According to DFT (PBEsol), ordered SnCdSe0.5Te1.5 (C2/m) has an E_f of -0.32 eV atom⁻¹.
At the DFT (r2SCAN) level, ScPtCuGa (F-43m) shows an E_f of -0.75 eV atom⁻¹.
At the MACE-MPA-0 (machine-learned potential) level, TiBaAs2O8 (P-3) shows an E_f of -2.22 eV atom⁻¹.
At the DFT (r2SCAN) level, V2CrTe4 (C2/m) (remark: doubtful: it includes the strain energy of another functional's geometry) shows an E_f of -0.40 eV atom⁻¹.
According to RPA@r²SCAN, CuZnGaO3 (P3m1) has an E_f of -1.37 eV atom⁻¹.
According to MACE-MPA-0 (machine-learned potential), Ga2Hf5B3 (R-3m) has an E_f of -0.50 eV atom⁻¹.
According to MACE-MPA-0 (machine-learned potential), Ba3GeTe4 (P4/mmm) has an E_f of -1.25 eV atom⁻¹.
At the DFT (r2SCAN) level, Sc4C (Cmce) shows an E_f of -0.27 eV atom⁻¹.
At the DFT (r2SCAN) level, GaHfZrC (P3m1) shows an E_f of -0.87 eV atom⁻¹.
According to BEEF-vdW, AlPd3PtIr3 (C2/c) (remark: doubtful: it includes the strain energy of another functional's geometry) has an E_f of -0.10 eV atom⁻¹.
At the r²SCAN+rVV10 level, CoMnS2 (P-4m2) (remark: doubtful: a missing or small moment may come from starting with too little spin, or none) shows an E_f of -0.50 eV atom⁻¹.
At the MS0 level, Co2CaGe2 (I4/mmm) (remark: doubtful: it includes the strain energy of another functional's geometry) shows an E_f of -0.48 eV atom⁻¹.
At the DFT (PBEsol) level, Cd2LuYP2O2 (P2/m) shows an E_f of -1.74 eV atom⁻¹.
At the PET-OMat-S (machine-learned potential) level, SrMgGa4 (P-6m2) shows an E_f of -0.32 eV atom⁻¹.
According to DFT (r2SCAN), NbScCaRaO6 (F-43m) has an E_f of -3.33 eV atom⁻¹.
At the DFT (PBEsol) level, InCdAu6Sc8 (C2/m) shows an E_f of -0.72 eV atom⁻¹.
According to MS0, Hg3Sn3Se2Te4 (Cm) (remark: doubtful: it includes the strain energy of another functional's geometry) has an E_f of -0.18 eV atom⁻¹.
At the DFT (r2SCAN) level, GaZnNi4Hf2 (P-31m) shows an E_f of -0.53 eV atom⁻¹.
At the optPBE-vdW level, KSc2I6 (P-31m) (remark: doubtful: it includes the strain energy of another functional's geometry) shows an E_f of -1.58 eV atom⁻¹.
At the DFT (PBEsol) level, ordered Ge1.5Si1.5C4 (R3m) shows an E_f of 0.33 eV atom⁻¹.
At the DFT (PBEsol) level, Nb2ScLuSi2 (Ima2) shows an E_f of -0.67 eV atom⁻¹.
According to DFT (PBEsol), HgMg5Se3Te3 (P3m1) has an E_f of -0.84 eV atom⁻¹.
According to DFT (PBEsol), Sn3Cu3Au4Ni2 (P3m1) has an E_f of 0.00 eV atom⁻¹.
At the DFT (LDA) level, C24H14N2O2Te2 (P21/c) shows an E_f of -0.01 eV atom⁻¹.
According to PET-OMat-S (machine-learned potential), Ga2CaTe4 (Cccm) has an E_f of -0.69 eV atom⁻¹.
At the vdW-DF2 level, Hf2TiIrO8 (C2/m) (remark: doubtful: it includes the strain energy of another functional's geometry) shows an E_f of -3.02 eV atom⁻¹.
At the PET-OMat-S (machine-learned potential) level, Cd3Zn3SSe5 (P3m1) shows an E_f of -0.64 eV atom⁻¹.
At the DFT (r2SCAN) level, Ru2PtAgAl6 (Amm2) shows an E_f of -0.63 eV atom⁻¹.
At the SevenNet-l3i5+D3(BJ) (machine-learned potential) level, HfP2O6F2 (P-3m1) shows an E_f of -2.81 eV atom⁻¹.
According to rev-vdW-DF2, AsTe (Cmcm) (remark: doubtful: two programs disagree under rev-vdW-DF2) has an E_f of 0.14 eV atom⁻¹.
According to hybrid DFT (HSE06), CaPb2Te3 (I4/mmm) has an E_f of -0.92 eV atom⁻¹.
At the hybrid DFT (HSE06) level, LiNbRuPb (F-43m) shows an E_f of -0.25 eV atom⁻¹.